C17H12FNO3 in P21 by r2SCAN + spin-orbit coupling → spin-splitting energy ΔE (VB) 0.00 meV, conduction-band spin splitting Δ_c 0.00 meV
C15H15IN2O4 in Cc, monoclinic by r2SCAN + spin-orbit coupling → spin-splitting energy ΔE (VB) 1 meV, conduction-band spin splitting Δ_c 0.00 meV
C5H13N3O3 in P-1, triclinic by r2SCAN + spin-orbit coupling → spin-splitting energy ΔE (VB) 0.00 meV, VB spin-splitting coefficient α 0.00 eV Å, conduction-band spin splitting Δ_c 0.00 meV, coefficient α of the linear-in-k spin splitting in the conduction band 0.00 eV Å
Na2CO3 (soda ash) in P6_3/mmc, hexagonal by r2SCAN + spin-orbit coupling → spin-splitting energy ΔE (VB) 0.00 meV, VB spin-splitting coefficient α 0.00 eV Å, conduction-band spin splitting Δ_c 0.00 meV, coefficient α of the linear-in-k spin splitting in the conduction band 0.00 eV Å
TlBiF4 in P21/m by r2SCAN + spin-orbit coupling → spin-splitting energy ΔE (VB) 0.00 meV, VB spin-splitting coefficient α 0.00 eV Å, conduction-band spin splitting Δ_c 0.00 meV, coefficient α of the linear-in-k spin splitting in the conduction band 0.00 eV Å
C5H11Cl2N3 in P2_1, monoclinic by r2SCAN + spin-orbit coupling → spin-splitting energy ΔE (VB) 7 meV, conduction-band spin splitting Δ_c 0.00 meV
C14H13IN2O3 in P-1, triclinic by r2SCAN + spin-orbit coupling → spin-splitting energy ΔE (VB) 0.00 meV, VB spin-splitting coefficient α 0.00 eV Å, conduction-band spin splitting Δ_c 0.00 meV, coefficient α of the linear-in-k spin splitting in the conduction band 0.00 eV Å
Mg(NH3)2Cl2 (magnesium chloride diammoniate) in Imma, orthorhombic by r2SCAN + spin-orbit coupling → spin-splitting energy ΔE (VB) 0.00 meV, VB spin-splitting coefficient α 0.00 eV Å, conduction-band spin splitting Δ_c 0.00 meV, coefficient α of the linear-in-k spin splitting in the conduction band 0.00 eV Å
Na3PaF8 (sodium octafluoroprotactinate(V)) in I4/mmm, tetragonal by r2SCAN + spin-orbit coupling → spin-splitting energy ΔE (VB) 0.00 meV, VB spin-splitting coefficient α 0.00 eV Å, conduction-band spin splitting Δ_c 0.00 meV, coefficient α of the linear-in-k spin splitting in the conduction band 0.00 eV Å
K6I5Br in C2/m, monoclinic by r2SCAN + spin-orbit coupling → spin-splitting energy ΔE (VB) 0.00 meV, VB spin-splitting coefficient α 0.00 eV Å, conduction-band spin splitting Δ_c 0.00 meV, coefficient α of the linear-in-k spin splitting in the conduction band 0.00 eV Å
KNaCuBr3 in P2_1/m, monoclinic by r2SCAN + spin-orbit coupling → spin-splitting energy ΔE (VB) 0.00 meV, VB spin-splitting coefficient α 0.00 eV Å, conduction-band spin splitting Δ_c 0.00 meV, coefficient α of the linear-in-k spin splitting in the conduction band 0.00 eV Å
Ca4TcN5 in I4, tetragonal by r2SCAN + spin-orbit coupling → spin-splitting energy ΔE (VB) 29 meV, VB spin-splitting coefficient α 0.24 eV Å, conduction-band spin splitting Δ_c 31 meV
SrBiCuTe3 in P2_1/m, monoclinic by r2SCAN + spin-orbit coupling → spin-splitting energy ΔE (VB) 0.00 meV, VB spin-splitting coefficient α 0.00 eV Å, conduction-band spin splitting Δ_c 0.00 meV, coefficient α of the linear-in-k spin splitting in the conduction band 0.00 eV Å
Na2Zn(SeO4)2·2H2O in P-1, triclinic by r2SCAN + spin-orbit coupling → spin-splitting energy ΔE (VB) 0.00 meV, VB spin-splitting coefficient α 0.00 eV Å, conduction-band spin splitting Δ_c 0.00 meV, coefficient α of the linear-in-k spin splitting in the conduction band 0.00 eV Å
Ca3La4O9 in R3 by r2SCAN + spin-orbit coupling → spin-splitting energy ΔE (VB) 10 meV, VB spin-splitting coefficient α 0.10 eV Å, conduction-band spin splitting Δ_c 0.00 meV
K2SbClF6 in P1, triclinic by r2SCAN + spin-orbit coupling → spin-splitting energy ΔE (VB) 0.00 meV, conduction-band spin splitting Δ_c 0.00 meV
KLiAg2I4 in I222, orthorhombic by r2SCAN + spin-orbit coupling → spin-splitting energy ΔE (VB) 0.00 meV, VB spin-splitting coefficient α 0.12 eV Å, conduction-band spin splitting Δ_c 0.00 meV, coefficient α of the linear-in-k spin splitting in the conduction band 0.09 eV Å
Zn4(C2O4)(PO4)2·2H2O in P21/c by r2SCAN + spin-orbit coupling → spin-splitting energy ΔE (VB) 0.00 meV, VB spin-splitting coefficient α 0.00 eV Å, conduction-band spin splitting Δ_c 0.00 meV, coefficient α of the linear-in-k spin splitting in the conduction band 0.00 eV Å
α-lithium hexahydroaluminate by r2SCAN + spin-orbit coupling → spin-splitting energy ΔE (VB) 0.00 meV, VB spin-splitting coefficient α 0.00 eV Å, conduction-band spin splitting Δ_c 0.00 meV, coefficient α of the linear-in-k spin splitting in the conduction band 0.00 eV Å
FrHS2O7 in P-1, triclinic by r2SCAN + spin-orbit coupling → spin-splitting energy ΔE (VB) 0.00 meV, VB spin-splitting coefficient α 0.00 eV Å, conduction-band spin splitting Δ_c 0.00 meV, coefficient α of the linear-in-k spin splitting in the conduction band 0.00 eV Å
PbZrV2O8 in P-3m1 by r2SCAN + spin-orbit coupling → spin-splitting energy ΔE (VB) 0.00 meV, VB spin-splitting coefficient α 0.00 eV Å, conduction-band spin splitting Δ_c 0.00 meV, coefficient α of the linear-in-k spin splitting in the conduction band 0.00 eV Å
Ta3SeIBr6 in P3m1 by r2SCAN + spin-orbit coupling → spin-splitting energy ΔE (VB) 21 meV, VB spin-splitting coefficient α 0.10 eV Å, conduction-band spin splitting Δ_c 18 meV, coefficient α of the linear-in-k spin splitting in the conduction band 0.11 eV Å
K3Rh(C2O4)2Cl2·4H2O in C2/m, monoclinic by r2SCAN + spin-orbit coupling → spin-splitting energy ΔE (VB) 0.00 meV, VB spin-splitting coefficient α 0.00 eV Å, conduction-band spin splitting Δ_c 0.00 meV, coefficient α of the linear-in-k spin splitting in the conduction band 0.00 eV Å
Ba2Sr(AsO4)2 in R-3m, rhombohedral by r2SCAN + spin-orbit coupling → spin-splitting energy ΔE (VB) 0.00 meV, VB spin-splitting coefficient α 0.00 eV Å, conduction-band spin splitting Δ_c 0.00 meV, coefficient α of the linear-in-k spin splitting in the conduction band 0.00 eV Å
α-TiP (Ti(HPO4)2·H2O) by r2SCAN + spin-orbit coupling → spin-splitting energy ΔE (VB) 0.00 meV, VB spin-splitting coefficient α 0.00 eV Å, conduction-band spin splitting Δ_c 0.00 meV, coefficient α of the linear-in-k spin splitting in the conduction band 0.00 eV Å
CuGaICl3 in P1 by r2SCAN + spin-orbit coupling → spin-splitting energy ΔE (VB) 2 meV, VB spin-splitting coefficient α 0.06 eV Å, conduction-band spin splitting Δ_c 10 meV, coefficient α of the linear-in-k spin splitting in the conduction band 0.23 eV Å
SrCu2Se2 in Pnma, orthorhombic by r2SCAN + spin-orbit coupling → spin-splitting energy ΔE (VB) 0.00 meV, VB spin-splitting coefficient α 0.00 eV Å, conduction-band spin splitting Δ_c 0.00 meV, coefficient α of the linear-in-k spin splitting in the conduction band 0.00 eV Å
C10H12AgF4N2NbO3 in Cmme, orthorhombic by r2SCAN + spin-orbit coupling → spin-splitting energy ΔE (VB) 0.00 meV, VB spin-splitting coefficient α 0.00 eV Å, conduction-band spin splitting Δ_c 0.00 meV, coefficient α of the linear-in-k spin splitting in the conduction band 0.00 eV Å
C11H8BrNO3 in P-1 by r2SCAN + spin-orbit coupling → spin-splitting energy ΔE (VB) 0.00 meV, VB spin-splitting coefficient α 0.00 eV Å, conduction-band spin splitting Δ_c 0.00 meV, coefficient α of the linear-in-k spin splitting in the conduction band 0.00 eV Å
MoB2O6 in Ibam by r2SCAN + spin-orbit coupling → spin-splitting energy ΔE (VB) 0.00 meV, VB spin-splitting coefficient α 0.00 eV Å, conduction-band spin splitting Δ_c 0.00 meV, coefficient α of the linear-in-k spin splitting in the conduction band 0.00 eV Å
C6H9ClN2O6P2 in P-1, triclinic by r2SCAN + spin-orbit coupling → spin-splitting energy ΔE (VB) 0.00 meV, VB spin-splitting coefficient α 0.00 eV Å, conduction-band spin splitting Δ_c 0.00 meV, coefficient α of the linear-in-k spin splitting in the conduction band 0.00 eV Å
LuSb2O4I in P4/mmm, tetragonal by r2SCAN + spin-orbit coupling → spin-splitting energy ΔE (VB) 0.00 meV, VB spin-splitting coefficient α 0.00 eV Å, conduction-band spin splitting Δ_c 0.00 meV, coefficient α of the linear-in-k spin splitting in the conduction band 0.00 eV Å